1. W(110) + 0.9 Br nm⁻² (terrace), etch step *W + *Br → WBr(g) (the W is an adatom, and takes Br from the terrace), 1.13 nm^2 surface supercell: r²SCAN+rVV10 (remark: not checked against measurements; the open-shell product is less sure) reaction energy (to the separated products) 7.32 eV, desorption energy of the gaseous product 6.96 eV, desorption energy of the gaseous product (from its lowest adsorbed form found) 7.14 eV
2. Ru(CH2CHCHCH2)(a) → Ru(CH2CHCHCH)(a) + H(a) on the Ru(10-15) facet: RPBE//rev-vdW-DF2 (remark: this method puts whole depositions too far uphill) reaction energy (each species adsorbed separately) -0.22 eV
3. CH2OH(a) → CHOH(a) + H(a) on the Mo(111) facet: optB88-vdW//rev-vdW-DF2 (remark: not checked against measurements) reaction energy (each species adsorbed separately) 0.00 eV
4. CH3CH2CH2(ads) → CH3CHCH2(ads) + H(ads) on hexagonal MoSi2(10-11) (Si termination): optB88-vdW//rev-vdW-DF2 (remark: not checked against measurements) reaction energy (each species adsorbed separately) -0.13 eV